{"compound": "a-InGaZnO4 (cooling rate 270 K/ps)", "system": "24 Ga atoms, quenched sample no. 6, free of defects", "method": "LAK on r2SCAN geometries", "remark": "such values missed their lab check; a learned potential made the glass", "mean abs(C_Q) of Ga-71 over all sites [MHz]": 16.5, "site-averaged magnitude of the ⁷¹Ga NMR quadrupolar coupling C_Q (18 sites with 4 O in the first coordination shell) [MHz]": 17.4, "site-averaged magnitude of the ⁷¹Ga NMR quadrupolar coupling C_Q (5 sites with 5 O in the first coordination shell) [MHz]": 15.7}